First-principles data

* interstitial hydrogen in amorphous InGaZnO₄ quenched at 3 K/ps, mean over O sites with In1Ga1Zn1 coordination: r2SCAN meta-GGA (remark: a learned potential made the glass; not checked against measurements) energy relative to the average O site (charge +1) -0.10 eV